As3 P1 Si1 Sn1 Zn2 (P1)
functional: LDA
remark: doubtful: it includes the strain energy of another functional's geometry
energy of mixing from Zn2SnSiAs4 and Zn2SnSiP4 in the I-4 structure: 3.414 meV/atom